Simulation summary

[r2SCAN+U] Ni4 O5 Zn1 [R-3m]: heat of formation = -1.30 eV per atom
[r2SCAN+rVV10] Pb1 Te3 Tl4 [I4/mcm]: heat of formation = -0.39 eV per atom
[DFT (r2SCAN)] Sr3Mg2CdZn3Sb6 [Pnma]: heat of formation = -0.65 eV per atom
[DFT (r2SCAN)] Nd2Cd3Zn3Ge3 [P-62m]: heat of formation = -0.43 eV per atom
[DFT (r2SCAN)] N7 Ti6 Zr1 [R-3]: heat of formation = -1.91 eV per atom
[r2SCAN+U] Ba1 Li1 O12 Si4 V2 [C2/m]: heat of formation = -2.89 eV per atom
[DFT (r2SCAN)] PrBiHf2O7 [P21]: heat of formation = -3.19 eV per atom
[DFT (r2SCAN)] Be2 C5 V4 [P-3m1]: heat of formation = -0.45 eV per atom
[r2SCAN+U] O3 W2 [R-3c]: heat of formation = -1.55 eV per atom
[r2SCAN+rVV10] B4 W1 Y1 [Pbam]: heat of formation = -0.65 eV per atom
[r2SCAN+rVV10] Co1 Sb1 Se1 [P213]: heat of formation = -0.31 eV per atom
[r2SCAN+rVV10] Ag3 Li1 Se6 Ti2 [P31m]: heat of formation = -0.80 eV per atom
[hybrid DFT (HSE06)] Bi1 Li2 Mg1 Pb1 Sc1 [R3m]: heat of formation = -0.44 eV per atom
[r2SCAN+U] Cu1 O4 V1 Zn1 [R3]: heat of formation = -1.79 eV per atom
[hybrid DFT (HSE06)] Cd1 Cu2 Se3 Si1 Te1 [Cm]: heat of formation = -0.46 eV per atom
[DFT-PBEsol] F1 Ge4 H5 Pd2 Rh2 Sr5 [I-4m2]: heat of formation = -0.92 eV per atom
[rev-vdW-DF2] In4 Mo1 Se10 Ta4 [R3m]: heat of formation = -0.65 eV per atom
[DFT (r2SCAN)] C1 N1 Ta2 [P4/mmm]: heat of formation = -0.84 eV per atom
[DFT (r2SCAN)] B2 C2 Mg1 N2 [P-3m1]: heat of formation = -0.51 eV per atom
[hybrid DFT (HSE06)] Ag2 B4 O7 [I41cd]: heat of formation = -1.95 eV per atom
[r2SCAN+U] Ca2CrNbO6 [P21/c]: heat of formation = -3.13 eV per atom
[r2SCAN+rVV10] As1 Sc2 Se1 [R-3m]: heat of formation = -1.78 eV per atom
[r2SCAN+D4] B1 Li1 [R-3m]: heat of formation = -0.19 eV per atom
[DFT (r2SCAN)] B2 F2 O7 P2 [P3]: heat of formation = -2.53 eV per atom